Calculated properties

With DD-r2SCAN, we obtain for the In-H pair (In_Ga–Hᵢ) in wurtzite GaN (spin magnetic moments of 1 and 0 μB in charge states 0 and -1, respectively, metastable in charge state 0) (remark: one charge is never the lowest (negative U); the pair isn't bound at some charges; such values missed their lab check) an E_em for electron capture at q = 0 (vertical, if radiative) of 0.52 eV, a vertical photoionization energy for electron emission from charge state -1 of 2.35 eV, a vertical optical emission energy, defect to valence band, charge -1 before capture of 1.34 eV and a vertical photoionization energy for hole emission from charge state 0 of 3.17 eV.
With optB86b-vdW on r2SCAN geometries, we obtain for a Ga interstitial defect (Gaᵢ) in orthorhombic Ni₂Si in Pnma (remark: not checked against measurements; it pushes an atom of Si off its site) a Ga defect formation energy (reference: elemental bulk Ga) of 3.50 eV.
Calculations on the Si-Si bond of the SiGe cluster model SiF₃-Si(SiH₃)₂GeH₃ undergoing oxidation by peroxyacetic acid in aqueous solution (3 additional explicit water molecules, 1 M etchant, stepwise oxidation) with PBE0-D3(BJ)/SMD//B3LYP-D4 (remark: this method missed its lab check) yield a Gibbs free energy of the reactant complex relative to the separated reactants at 25 °C of 31.5 kJ/mol, a Gibbs free energy of the first transition state (Si-O bond formation and H transfer) relative to the separated reactants at 25 °C of 34.8 kJ/mol, a G(adduct intermediate) − G(separated reactants) at 25 °C of 24.8 kJ/mol, a G(TS2) − G(separated reactants) for Si–O bond making, Si–Si and O–O bond breaking and H transfer at 25 °C of 35.2 kJ/mol and a relative Gibbs energy of the post-reaction complex (25 °C, separated reactants as zero) of -463.1 kJ/mol.
Calculations on Hf₀.₅Zr₀.₅O₂ in space group Pca2₁ (No. 29) ((011) film, -1% biaxial strain, Hf₁₆Zr₁₆O₆₄ SQS cell, homogeneous polarization switching via the tetragonal phase) with LDA (remark: the same calculation in r2SCAN+rVV10 missed its lab check; real films switch at far lower fields) yield a forward intrinsic coercive field (maximum-slope estimate from the switching path) of 14.3 MV/cm and a backward intrinsic coercive field (maximum-slope estimate from the switching path) of 14.3 MV/cm.
With r2SCAN+rVV10, we obtain for hydroxylated α-Al2O3(1-102), with 4.1 terminal OH and 4.1 bridging OH per nm², after replacing 8.2 OH per nm² by F (1.22 nm^2 surface supercell) (remark: a rebuilt layer, which a real surface needn't reach; from a provisional projection; the starting surface has a lower form) a mean ICOHP of the intact Al–O back bonds before modification, for surface Al bonded to 1 F of the added atoms of -4.61 eV and an ICOHP_avg,after of retained Al–O back bonds for surface Al coordinated by 1 added F of -4.74 eV.
Calculations on a C atom (bonded to 2 H and C, and to 2 W of the surface) of intact adsorbed C2H4 on bare (110)-oriented tungsten surface (surface coverage 0.88 nm⁻²) with PBEsol ΔSCF on r2SCAN+rVV10 geometries (remark: not checked against measurements) yield a C 1s binding energy shift with respect to C bound to 2 H and another C in gaseous C₂H₄ (adsorbate-free surface's work function added) of -1.77 eV.
With r2SCAN, we obtain for a Ga dangling bond (backed by three N) near the interface of Si3N4 on the polar faces of Al0.25Ga0.75N (0.6 Å into the Al0.25Ga0.75N from interface 1, the metal face, (0001), of Al0.25Ga0.75N against Si3N4, total charge 0, reaction: Ga-H → bare Ga + H on a nearby anion) (remark: one path at one site in one model; a route with other bond changes is lower; the products have a lower arrangement; not checked against measurements) an E_TS − E_FS of 0.83 eV.
Calculations on the elementary step SiF* → F* + Si* on the (110) surface of CoSi₂ terminated by both Co and Si with r2SCAN+rVV10//rev-vdW-DF2 (remark: not checked against measurements) yield a Δ_rE for separately adsorbed species of 0.70 eV.
Calculations on a single Cr adatom on clean MgO(100) with transition-state theory on rev-vdW-DF2 with r2SCAN+rVV10's prefactor (remark: the same calculation in r2SCAN+rVV10 missed its lab check on barriers) yield an adatom hop rate per path along the easy diffusion direction at 25 °C of 5.3e+08 s⁻¹, an adatom hop rate per path along the easy diffusion direction at 100 °C of 2.6e+09 s⁻¹, an adatom hop rate per path along the easy diffusion direction at 250 °C of 1.6e+10 s⁻¹ and an adatom hop rate per path along the easy diffusion direction at 400 °C of 4.3e+10 s⁻¹.
Calculations on Nb on Hf's site next to Si on Hf's site in monoclinic HfO2 in P21/c (charge -1, spin 1, about C1 symmetry, nucleus: O with 3 Hf at 2.11 to 2.24 Å and 1 Nb at 2.22 Å, 2.22 Å from the atom with the most spin) with DD-PBE0 on HSE06 geometries yield an isotropic ¹⁷O hyperfine constant A_iso of 0.55 MHz, an electron–nuclear dipolar coupling constant T for ¹⁷O (A∥ = A_iso + 2T) of 1.71 MHz, a ¹⁷O nuclear quadrupole coupling e²Qq/h of -0.85 MHz and an atomic spin population (Voronoi partitioning) of 0.067 electrons.
With HSE06, we obtain for the La-W pair (LaZr–WHf) in ZrHfO₄ in Pc (polar orthorhombic phase, Hf and Zr in alternate (001) planes, charge 0, spin 1/2, about C1 symmetry, nucleus: Hf with 7 O at 2.04 to 2.25 Å, 3.84 Å from the atom with the most spin) an atomic spin population (Voronoi partitioning) of 0.003 electrons and a d-projected spin magnetization within the atom's PAW sphere of 0.002 electrons.
Calculations on the reaction O(surface) + H2S(g) → S(surface) + H2O(g) on initially bare α-quartz SiO2(0001), closed by siloxane bridges, after replacing 2.8 O per nm² by S (1.44 nm² cell) with RPBE//r2SCAN+rVV10 (remark: not checked against measurements) yield a mean ΔE_rxn from zero up to this coverage of 1.14 eV and a mean energy of reaction for raising the coverage from 1.4 per nm² to this value of 0.65 eV.
With PW6B95-D3(BJ)//ωB97X-D3(BJ), we obtain for the gas-phase ligand exchange Ni(acac)2 + SiH(CH3)3 → NiH(acac) + Si(CH3)3(OC(CH3)(CHC(CH3)(O))) (acac: acetylacetonate) (remark: not checked against measurements; a ground state's spin is unsure) an enthalpy of reaction at 298 K of 119.6 kJ/mol.
Calculations on the Mg-C pair (Mg_Si–Cᵢ) in 4H-SiC in P6₃mc (Si(k) site, total magnetization 0 μ_B (q = 0) and 1 μ_B (q = -1)) with HSE06 (remark: such energies were too low in their lab check) yield an E_em for electron capture at q = 0 (vertical, if radiative) of 0.53 eV, a vertical photoionization energy for electron emission from charge state -1 of 2.00 eV, a vertical optical emission energy, defect to valence band, charge -1 before capture of 1.14 eV and a vertical photoionization energy for hole emission from charge state 0 of 2.61 eV.
With HSEsol, we obtain for the Al-F pair (AlSi–FO) in tetragonal ZrSiO₄ in I4₁/amd (minimum-energy configuration at every charge state) (remark: not checked against measurements) a (0/+) thermodynamic transition level above the valence band edge of 0.14 eV, a pressure coefficient of ε(+1/0) − E_V of -5 meV/GPa and a pressure dependence of the (+1/0) level depth below E_C, d(E_C − E_T)/dP of 30 meV/GPa.
Calculations on the protonolysis reaction WH(CH₃)₅(g) + H₂(g) → WH₂(CH₃)₄(g) + CH₄(g) with PW6B95-D3(BJ)//ωB97X-D3(BJ) (remark: the same calculation in ωB97M-V missed its lab check on transition metals' reaction enthalpies) yield an enthalpy of reaction at 298 K of -66.0 kJ/mol.
Calculations on the recoil ejection of GeBr from the surface of initially bare Ge(100), with buckled dimers (p(2×2)), then modified (added Br: 6.3 per nm²) (kick along the outward normal to the group GeBr as a whole, which has 3 Ge-Ge bonds to the surface and whose Ge lies 2.18 Å below the highest atom, 1.28 nm² cell at 0 K, one trajectory after a recoil of 7.012 eV) with r2SCAN molecular dynamics yield a largest substrate-atom displacement u_max at the instant the emitted GeBr gets clear of 0.88 Å.
Calculations on the perovskite polymorph of LaLuO₃ (+2% biaxial strain in the (110) film plane, Pnma symmetry, axes of the pseudocubic cell with a ≤ b) with PBEsol (remark: not checked against measurements) yield a cell length a of 4.128 Å, a cell length b of 4.128 Å, a c-axis length of 4.221 Å, a V per formula unit of 71.84 Å³, an average bond angle at the anions bridging octahedra of 142.2 degrees and a maximum lattice angle deviation from 90° of 2.6 degrees.
Calculations on chromium segregated at the Mo(110)∥Si-terminated 3C-SiC(111) coincidence interface (Γ = 1/0.84 atoms/nm², 6:5 interface supercell, twisted by 19.5°, SiC lattice strained 2.3% and 0.2%) with RPBE (remark: the same calculation in r2SCAN missed its lab check; an idealized interface, with no sites tried inside the SiC; includes a transfer of charge that parted faces wouldn't have) yield a Δ(2γ_int) per solute atom in the Rice-Wang model, solute on the SiC fracture surface (negative = embrittling) of -0.28 eV.
Calculations on F trapped at a vacancy of Ta in TaB2 in P6/mmm with RPBE on rescaled r2SCAN geometries (remark: not checked against measurements; the real crystal is probably full of vacancies, unlike this ideal one) yield a log₁₀(N_vac/N_host) for a trapped F fraction of 0.5 at T = 100 °C of -48.7, a log₁₀(N_vac/N_host) for a trapped F fraction of 0.5 at T = 400 °C of -27.4 and a log₁₀(N_vac/N_host) for a trapped F fraction of 0.5 at T = 800 °C of -17.5.
Calculations on the reaction Mn* + 2 Cl* + CH3CN(g) → Mn vacancy + MnCl2(CH3CN)(g) at a top Mn atom (originally bonded to 5 Cl) on (101̄4) MnCl₂ surface (1.58 nm^2 surface supercell) with ωB97M-V//r2SCAN+rVV10 (remark: not checked against measurements) yield an energy of the overall reaction per atom removed of 2.21 eV.
With rev-vdW-DF2 on r2SCAN+rVV10 geometries, we obtain for the reaction Se-Se + HBr → Se-Br + H-Se of one molecule with one Se-Se bond in vitreous GeSe₂ (at one 2.36 Å bond picked as typical, with the attacked Se bonded to 1 Ge and 1 Se, and the leaving Se to 1 Se and 1 Ge at an angle of 101° to the bond) (remark: not checked against measurements; a learned potential made the glass) an energy of the pre-reaction complex relative to the gas-phase molecule and the bare glass of -0.28 eV.
Calculations on the reaction Pd* + Cl* + HBr(g) → PdBr* + HCl(g) at a top Pd atom (originally bonded to 4 Cl) on α-PdCl₂, (110) surface (1.55 nm^2 surface supercell) with r2SCAN+rVV10 (remark: not checked against measurements) yield a reaction energy of the ligand's uptake of -0.28 eV.
With DD-r2SCAN, we obtain for the Si-vacancy pair (SiAs–VGa) in zincblende GaAs in F4̄3m (total spin moment of 0 μB in the 0 charge state and 1 μB in the -1 charge state) (remark: it has rearranged away from the named sites; the same atoms are lower as another defect; one charge is never the lowest (negative U); one vibration describes it poorly; such barriers missed their lab check, and real ones can be far lower) an E_b,n (classical, CC diagram, q = 0 before capture) of 0.13 eV.
With LAK on r2SCAN geometries, we obtain for an O atom (bonded to 4 Ga; 3.33 Å from the defect) at an O vacancy holding one H (charge -1; as H on metal; the missing O was bonded to 3 Ga; nearest metals Ga at 1.6 Å, Ga at 1.7 Å, Ga at 2.2 Å, Ga at 3.2 Å and Ga at 3.3 Å) in amorphous Ga-Zn-O with Ga:Zn = 5:1 (remark: such values missed their lab check; a learned potential made the glass; metals trap two of the electrons) a ¹⁷O quadrupole coupling C_Q (eQV_zz/h) of -2.23 MHz.
With r2SCAN, we obtain for substitutional Al on the Ru site at the Σ5(310)[001] symmetric tilt grain boundary of CsCl-type RuAl (solute coverage 1.18 atoms/nm²) (remark: not checked against measurements) a ΔE_seg, most stable site, referenced to the like site in bulk RuAl (negative for binding) of -0.97 eV.
With PBE0-D3(BJ)/SMD//B3LYP-D4 with no outer waters and a literature proton hydration energy, we obtain for the acid dissociation [Sc(C₅H₇O₂)(H₂O)₅]²⁺ ⇌ [Sc(C₅H₇O₂)(OH)(H₂O)₃]⁺ + H₂O + H⁺ in water (ligand, in any protonation state: acetylacetonate) (remark: the same calculation in ωB97M-V/SMD missed its lab check; the method's mean absolute error on like measurements is 4.1 log units) an acid dissociation constant (pKa) at 25 °C of 1.9.
Calculations on C-site P complexed with H in the vicinity of the interface between SiO₂ and basal-plane 4H-SiC (3.8 Å from the SiO₂/4H-SiC(0001) Si-face interface (interface 1), on the 4H-SiC side) with r2SCAN (remark: one site in one model; not checked against measurements) yield an E_bind of H (isolated-atom reference, positive = stable against loss of the atom), same charge +1 with and without the atom of -0.37 eV.
With HSE06, we obtain for F on O's site in amorphous In-Ga-Zn oxide (In:Ga:Zn = 1:3:6) (Fermi level at the conduction band minimum, against ½F2 and ½O2) (remark: a learned potential made the glass; not checked against measurements) a SD of E_form over sites (charge state +1) of 0.29 eV.
With DD-r2SCAN + one-dimensional multiphonon theory with HSE06 coupling, we obtain for a Mn dopant on an Al site (MnAl) in rhombohedral AlLaO₃ (total spin moment of 3 μB in the +1 charge state and 4 μB in the 0 charge state) (remark: the carrier changes its orbital on the way; from an extrapolated curve; other routes probably dominate; such values missed their lab check badly, and real capture can be far faster) a direct non-radiative multiphonon capture cross-section for electrons at 300 K, defect initially in charge state +1 of 1.2e-22 cm².
Calculations on the bound B–vacancy pair, with the vacancy on the Si site, in orthorhombic TiSi₂ in Cmcm (lowest-energy Si site, B coordinated by 2 Si and 6 Ti) with r2SCAN yield a lowest of the three local vibrational mode energies of B (host atoms fixed) of 42 meV, a B vibrational energy ħω (middle of three modes, frozen host lattice) of 49 meV and a vibrational quantum hν of B in a rigid host (stiffest of three modes) of 70 meV.
Calculations on a BaTiO₃-based perovskite alloy with 4 Na on the Ba sublattice and 4 Nb on the Ti sublattice per 8 formula units (single SQS, fully relaxed, space group Cc, pseudocubic a ≤ b ≤ c) with LDA (remark: not checked against measurements; includes local shifts around the defects) yield a mean Ti polar displacement ⟨u_a⟩ of 0.090 Å, a mean Ti polar displacement ⟨u_b⟩ of 0.103 Å and a polar displacement parallel to c averaged over titanium sites of 0.103 Å.